Calculated properties

GeSiO4 [P21/c] | DFT (PBE) | average nearest-neighbor distance around Si (CN = 6) 1.812 angstrom